Computed values

In4B4P2Sb3As3 [#42] by MS-PBEl (remark: doubtful: it includes the strain energy of another functional's geometry) → heat of formation 0.19 eV/atom